Computed values

CaLiH3 (I4/mcm); DFT-HSE06; computed VBM–CBM gap 2.37 eV